PET-OMAD-S (machine-learned potential) gives the scandium indium nitride Sc4In3N7 (R-3m, #166) ((0001)-plane biaxial strain: +2%) a volume of 12.1 Å³ per atom.
MACE-MPA-0 (machine-learned potential) predicts that Zn4Se3S (Pm-3m, #221) has a volume of 18.6 Å³ per atom.
DFT (PBEsol) gives beta-Mg2SiO4 (+0.5% uniaxial strain parallel to [001]) a mean electron effective mass of 0.39 electron masses.
PBE+D3(BJ) gives TaS2 (R-3m) (-0.5% biaxial strain in the (0001) plane) a strain normal to the (0001) plane of 0.196 %.